Computed values

r2SCAN+rVV10 predicts that a surface Cu atom (bonded to 8 Cu; level with the surface's top heavy atom; one of 16 alike) of pristine Cu(100) has a shortest bond length Cu-Cu of 2.49 Å and a longest bond length Cu-Cu of 2.52 Å.